Calculated properties

Q: What does r2SCAN meta-GGA give for a free-standing 2.25 nm thick (100) film of HfN (Fm-3m) (10 atomic layers)?
A: The relaxed interlayer spacing (layers 1 and 2 from the top) is 2.238 Å, the relaxed interlayer spacing (layers 2 and 3 from the top) is 2.255 Å and the relaxed interlayer spacing (layers 3 and 4 from the top) is 2.252 Å.

Task: estimate the r2SCAN+rVV10 result for the reaction SnCl4(g) → SnCl3* + Cl* (dissociative adsorption; SnCl3 goes to the Si rest atom and Cl to the Si adatom) at an adatom and the nearest rest atom (bare Si and bare Si) on clean Si(111)-2×2 with adatoms (1.54 nm² cell) (remark: its k-points omit Γ, so the gap may be too wide).
Answer: highest occupied level of the slab (before the step, relative to vacuum) -5.13 eV and lowest unoccupied level of the slab (before the step, relative to vacuum) -4.34 eV

Task: estimate the r2SCAN+rVV10 result for a gain peak (mostly the O-H stretch of weakly hydrogen-bonded OH bonded to Si; the lower in wavenumber of 2 such) in the infrared difference spectrum (after less before, reacting groups only, field normal to the surface, 20 cm-1 line width) of the step O-H* + MoCl5 → O-MoCl4* + HCl on hydroxylated (101) face of α-cristobalite SiO₂ with 4.9 OH nm⁻² present as single silanols (supercell cross-section 1.6 nm²) (remark: such values missed their lab check in r2SCAN+rVV10; the product may have lower forms).
Answer: harmonic wavenumber 3672 cm-1

Task: estimate the r2SCAN meta-GGA result for the 13 O atoms (those within 4 Å of the defect) at interstitial H (charge -1; as H on metal; nearest metals Zn at 1.7 Å, Zn at 1.7 Å, Ga at 3.1 Å, Ga at 3.2 Å and Ga at 3.4 Å) in Ga-Zn-O in the amorphous phase (Ga:Zn at. ratio 1:1) (remark: not checked against measurements; a learned potential made the glass; usually not the lowest form at this charge; without the cell's charged background, about 0.2 eV higher per unit of positive charge).
Answer: mean initial-state O 1s binding-energy shift (relative to the same atoms without the defect) -0.21 eV

Task: estimate the transition-state theory on HSE06-D3(BJ)//r2SCAN+rVV10 result for the reaction SiF4(g) → SiF3* + F* (dissociative adsorption) at two bonded surface atoms (bare Ge and bare Ge) on Ge(110) with H termination away from the reaction site (periodic surface cell, 1.36 nm²) (remark: r2SCAN+rVV10 missed its lab check on barriers; a higher saddle may lie on the way).
Answer: log10 of the rate of crossing the barrier in s⁻¹ (from the gas at 1 Torr, per free site, 300 °C) -3.3, log10 of the rate of crossing the barrier in s⁻¹ (from the gas at 1 Torr, per free site, 400 °C) -2.5, log10 of the rate of crossing the barrier in s⁻¹ (from the gas at 1 Torr, per free site, 500 °C) -1.9, log10 of the rate constant of crossing the barrier in s⁻¹ (from the adsorbed state, 300 °C) 4.5, log10 of the rate constant of crossing the barrier in s⁻¹ (from the adsorbed state, 400 °C) 5.5 and log10 of the rate constant of crossing the barrier in s⁻¹ (from the adsorbed state, 500 °C) 6.3

Task: estimate the r2SCAN+rVV10 result for an O atom (bonded to C, and to Pt of the surface; accepting an H bond from O) of intact adsorbed hexafluoroacetylacetone (enol) on Pt(111) (clean surface) (coverage = 0.94/nm2).
Answer: bond length O-C 1.36 Å, bond length O-Pt (to the surface) 2.09 Å, hydrogen-bond length from H to its acceptor (accepted from O) 1.65 Å and height above the adsorbate-free surface's top heavy atom 2.0 Å

Task: estimate the HSE06 hybrid DFT result for substitutional calcium on the gallium site complexed with substitutional titanium on the gallium site in monoclinic Ga₂O₃ (energetically preferred configuration in each charge state) (remark: not checked against measurements).
Answer: transition level above valence band (+1/0) 0.49 eV, pressure coefficient of the transition level's height above the valence band (+1/0) -5 meV/GPa and pressure coefficient of the transition level's depth below the conduction band (+1/0) 52 meV/GPa

Task: estimate the r2SCAN on HSE06 geometries result for substitutional fluorine on the oxygen site complexed with substitutional hafnium on the zirconium site in monoclinic ZrO₂ (charge 0, spin 1/2, on the O site with 3 Zr at a mean 2.09 Å, about C1 symmetry, nucleus: Zr with 7 O at 2.04 to 2.28 Å, 3.37 Å from the atom with the most spin) (remark: hardly checked against measurements for such a metal; the orbital term is left out, and may be large; the isotropic part lacks core polarization; in a test radical the isotropic part was over 25% off the all-electron value).
Answer: axial ⁹¹Zr hyperfine coupling b (A∥ = a + 2b) -1.33 MHz

Task: estimate the harmonic transition-state theory on optB88-vdW//rev-vdW-DF2 result for Al(CH₃)₃Cl_ads + WO₂Cl_ads → Al(CH₃)₂Cl_ads + WO₂(CH₃)Cl_ads over W(110) (remark: the same calculation in rev-vdW-DF2 missed its lab check on barriers; only an estimate, as no saddle converged).
Answer: log10 of the backward rate constant in s⁻¹ (300 °C, per site at unit coverages) 3.6

Q: What does HSE06 hybrid DFT give for a Si dangling bond (backed by three O) with As in place of the Si near the interface of SiO2 on Si0.5Ge0.5(001) strained to Si (3.2 Å into the amorphous SiO2 from interface 2) (remark: one site in one model)?
A: The net spin moment (charge state 0) is 0.00 μB, the length of the As atom's shortest bond, to O (charge state 0) is 1.759 Å and the intrinsic atomic orbital (IAO) charge of the As atom (charge state 0) is 1.35 e.

Task: estimate the r2SCAN+rVV10 with HSE06 band edges result for vanadium (V, which isn't a vacancy) on Cd's site in Mg3CdTe4 (P-43m) (an ordered alloy) (remark: this method missed its lab check on levels).
Answer: zero phonon line (electron capture at charge +1) 1.55 eV, relaxation energy (electron capture at charge +1) 0.37 eV, mean phonon energy (electron capture at charge +1) 22 meV, lower bound on the Huang Rhys factor (electron capture at charge +1) 16.3, classical barrier to nonradiative capture (electron capture at charge +1) 0.95 eV and emission width at 300 K (electron capture at charge +1) 0.33 eV

Task: estimate the harmonic transition-state theory on RPBE//rev-vdW-DF2 result for the reaction Ir(C2H4)2(acac)* → Ir(CH3C(O)CC(CH3)O)(C2H4)2* + H* on Ir(211) precovered with 6.6 CH3 per nm² (1.82 nm² cell, acac: acetylacetonate) (remark: the barrier may be far too high, as the path may not begin at the reactant's lowest pose; DFT didn't follow the whole path; may be too fast, as any rise to the separated fragments isn't counted; the reactant is unbound in this method, so this means little).
Answer: log10 of the forward rate constant in s⁻¹ (200 °C) -30.6, log10 of the forward rate constant in s⁻¹ (300 °C) -23.1 and log10 of the forward rate constant in s⁻¹ (400 °C) -17.9

Q: What does ωB97M-V/SMD//B3LYP-D4 give for the SiH(OH)-Si + ClO⁻ reaction (aqueous Si-Si oxidation, Si(100) modeled as an edge of the H-terminated Si10 cage) (+3 explicit H₂O, c(etchant) = 1 mol/L, stepwise oxidation, alternative to the most favorable path found) (remark: this method missed its lab check; only the oxidant's O transfer was searched, and its Cl transfer may be much faster)?
A: The Gibbs energy barrier at 25 °C (largest rise from the reactants or any minimum reached first) is 58.0 kJ/mol.

Task: estimate the r2SCAN with HSE06 band edges result for substitutional molybdenum on the zinc site in MgZnO₂ (Pmc2₁) (ordered alloy) (remark: an unsure finite-size correction).
Answer: zero phonon line (electron capture at charge +3) 2.52 eV, relaxation energy (electron capture at charge +3) 1.04 eV, mean phonon energy (electron capture at charge +3) 81 meV, classical barrier to nonradiative capture (electron capture at charge +3) 0.53 eV and emission width at 300 K (electron capture at charge +3) 0.71 eV

Task: estimate the LAK with a full core hole on r2SCAN geometries result for an O atom (neighbours Ga at 1.82 Å (which has 4 O), In at 2.04 Å (6 O), In at 2.13 Å (5 O)) in amorphous mixed oxide of indium, gallium and zinc in the atomic proportions 2:3:1 (melt-quench model no. 4, without defects, 1 eV smearing, energy calibration from the experimental ZnO peak position) (remark: not checked against measurements; a learned potential made the glass).
Answer: peak cross-section of the O K-edge absorption (1st of 2 peaks) 1.04 Mb and peak cross-section of the O K-edge absorption (2nd of 2 peaks) 0.43 Mb

Q: What does r2SCAN+rVV10 give for a neutral Cd atom on In's site in clean InAs(110) surface (periodic surface cell, 1.57 nm²)?
A: The mean length of the Cd atom's bonds to the host (in the top atomic layer) is 2.61 Å, the mean length of the Cd atom's bonds to the host (in the second atomic layer) is 2.67 Å, the mean length of the Cd atom's bonds to the host (in the third atomic layer) is 2.63 Å, the mean length of the Cd atom's bonds to the host (in the fourth atomic layer) is 2.63 Å and the mean length of the Cd atom's bonds to the host (in the sixth atomic layer) is 2.63 Å.

Task: estimate the rev-vdW-DF2 result for an ordered monolayer of the thiol C6HF5S (R-SH → RS* + H*, R = pentafluorophenyl, H* on a surface anion) on unmodified HfO₂(001) in the monoclinic phase (molecules packed at 1.9 per nm², 1 to a cell) (remark: the reference surface relaxed to a lower form).
Answer: mean number of bonds to the surface 1 per molecule and bond length from the molecule's S to the surface's Hf 2.59 Å

Q: What does r2SCAN meta-GGA give for Ga_Si at the C core of the 90° Shockley partial dislocation in SiC (F-43m) (Burgers vector 1/6⟨112⟩, line along ⟨110⟩, glide plane (111), core structure: glide set, with the double-period reconstruction, one defect per 12.3 Å of line) (remark: not checked against measurements)?
A: The transition level above the bulk valence band (0/-1, in the bulk) is 0.17 eV.

Q: What does HSE06 hybrid DFT give for an O vacancy with added Cl near the interface of orthorhombic HfO₂(100) on amorphous SiO₂ (offset 0.3 Å from interface no. 1 toward the interior of the orthorhombic HfO₂) (remark: one site in one model; includes a wider rearrangement of the stack; not checked against measurements)?
A: The binding energy (positive if bound) relative to a free Cl atom (charge +2 before and after) is -0.03 eV, the binding energy (positive if bound) relative to a free Cl atom (charge +1 before and after) is 3.94 eV, the binding energy (positive if bound) relative to a free Cl atom (charge 0 before and after) is 1.60 eV, the binding energy (positive if bound) relative to a free Cl atom (charge -1 before and after) is 3.05 eV, the binding energy (positive if bound) relative to a free Cl atom (Fermi level at mid-gap of orthorhombic HfO2) is 2.28 eV and the binding energy (positive if bound) relative to a free Cl atom (Fermi level at the CBM of orthorhombic HfO2) is 2.15 eV.

Task: estimate the r2SCAN meta-GGA result for a Zn atom (bonded to 4 O; to 5 O without the defect; 2.37 Å from the defect) at an O vacancy (charge +2; the missing O was bonded to 2 Ga and 2 Zn; nearest metals Ga at 2.2 Å, Zn at 2.4 Å, Ga at 2.4 Å, Zn at 2.7 Å and Zn at 2.8 Å) in amorphous Ga-Zn oxide (Ga:Zn = 2:1) (remark: not checked against measurements; a learned potential made the glass; without the cell's charged background, about 0.2 eV higher per unit of positive charge; with the core hole its sign may differ).
Answer: initial-state Zn 1s binding-energy shift (relative to its element's mean in the defect-free film) 0.20 eV and initial-state Zn 1s binding-energy shift (relative to the same atom without the defect) 0.43 eV

Q: What does PBEsol on r2SCAN geometries give for lithium diffusing by the vacancy mechanism in AuAl₂ (Fm-3m) (substitutional on the Al site, paired with V_Al) (remark: the same calculation in r2SCAN missed its lab check)?
A: The activation energy of diffusion at a fixed vacancy concentration is 0.94 eV.

Q: What does transition-state theory on PBE0-D3(BJ) with Lindemann falloff give for the gas-phase reaction BH2N(C(CH3)(NCH3))(CH3) → CH3NC(CH3)NCH2 + BH3 (remark: the same calculation in ωB97M-V missed its lab check on main-group rates; the saddle lies below the separated products)?
A: The log10 of an upper bound on the rate constant in s⁻¹ (300 °C, in 100 Pa of N2) is -8.2.

Task: estimate the RPBE//rev-vdW-DF2 result for dissociation of adsorbed MoOI₃ into MoI₃* and O* on Si-terminated Mo₅Si₃(110) (remark: this method puts whole depositions too far uphill).
Answer: reaction energy (each species adsorbed separately) -1.26 eV

Task: estimate the r2SCAN+rVV10 result for an unsupported (110) slab of rutile SnO₂ (space group P42/mnm) containing 4 cation layers (2×1 cell (43 Å²), 1 O on each side, each exchanged for 2 Cl) (remark: not checked against measurements; the k-mesh can miss a band edge).
Answer: electron affinity (from the bulk band edge, mean of both faces) 6.89 eV